First-principles data

* UCuO4(010) (P21/c, no. 14), 9.9 Å slab: r2SCAN work function 6.2 eV
* RuRh3(110) (P4/mmm, no. 123), 5.7 Å slab: PBEsol work function 5.0 eV
* CaLa4N4(001) (I4/m, no. 87), 5.3 Å slab: AM05 work function 1.0 eV
* TaW5(100) (C2/m, no. 12), 9.5 Å slab: HSE12s work function 4.0 eV
* CaPtCuGa2 (P4/nmm), (100) surface, 8.5 Å film: r2SCAN+SOC work function 4.0 eV
* MgTi2C (R3m), (11-20) surface, 9.2 Å film: PBEsol work function 3.3 eV
* Hf2ZnIn, slab model of the (110) surface, ≈8 Å thick, In → Ga substitution at the outermost In sites: LDA work function 3.6 eV
* La3Co2Ni4 (C2/m), (010) surface, 5.9 Å film: HSE06 work function 3.0 eV
* TiHfCN (P4/mmm), (110) surface, 11.0 Å film: PBEsol work function 3.1 eV
* HfIrCoAl(110) (F-43m, no. 216), 8.7 Å slab: r2SCAN (remark: doubtful) work function 4.2 eV
* Sc2Sb (P4/nmm), (101) surface, 7.3 Å film: SOGGA work function 2.6 eV
* LaAg2Zn2, slab model of the (100) surface, approximately 8 Å thick, indexed in the ordered unit cell, with Cu on the outermost Ag sites: HISS work function 3.4 eV
* FeN4(110) (P-1, no. 2), 3.6 Å slab: PBEsol+SOC work function 5.0 eV
* SrNi2Sb2(100) (P4/nmm, no. 129), 4.5 Å slab: PBEsol work function 3.8 eV
* ZrMoTe4 (Cm), sheet, 2 layers: r2SCAN+rVV10 work function 5.4 eV
* Ti4AlSb(110) (C2/m, no. 12), 6.8 Å slab: PBEsol work function 3.6 eV
* BaPdP(100) (I41md, no. 109), 4.4 Å slab: r2SCAN+SOC work function 1.9 eV
* Ta4Ga2C, (100) film, about 7 Å thick (on the ordered crystal's own axes), with Nb for the outermost Ta: r2SCAN work function 4.3 eV
* Ni7Cu2(11-20) (P-31m, no. 162), 6.4 Å slab: r2SCAN work function 4.6 eV
* YMnGe, (001) film, about 14 Å thick (on the ordered crystal's own axes): LDA work function 3.1 eV
* Au4In (I4/m), (100) surface, 9.9 Å film: PBEsol work function 4.8 eV
* Zr2Mo3Si4(010) (P21/c, no. 14), 13.4 Å slab: TASK work function 3.1 eV
* YHfSb(100) (P4/nmm, no. 129), 8.5 Å slab: optB86b-vdW work function 3.9 eV
* Zr5Ru4Cu (P4/mmm), (110) surface, 4.6 Å film: HSE06 work function 3.9 eV